amorphous SiO2 of low density, reaction Si-O + HF → Si-F + H-O of one molecule with one Si-O bond, at one 1.62 Å bond picked as typical, with the attacked Si bonded to 4 O, and the leaving O to 2 Si at an angle of 125° to the bond; r²SCAN+rVV10 (remark: the glass is a bond-switching model; the attacked bond doesn't fully break); zero-point energy correction to the transition-state energy relative to the free gas and the empty glass: 0.01 eV; ZPE(products) − ZPE(free reactant molecule) − ZPE(empty glass): 0.09 eV
amorphous SiBCN with 8% H (modelled as Si28B24N54C8H10), reaction B-C + NH3 → B-NH2 + H-C of one molecule with one B-C bond, at one 1.55 Å bond picked as typical, with the attacked B bonded to 2 N and 1 C, and the leaving C to 2 B and 2 Si at angles of 99°, 111° and 118° to the bond; r²SCAN+rVV10 (remark: the glass is a bond-switching model; this glass's gap and easiest reactions may be those of defects); zero-point energy correction to the transition-state energy relative to the free gas and the empty glass: -0.02 eV; ZPE(products) − ZPE(free reactant molecule) − ZPE(empty glass): 0.13 eV